DFT results

At the r2SCANh level, KTP-type RbTiO(AsO4) shows a calculated minimum direct energy gap of 4.59 eV.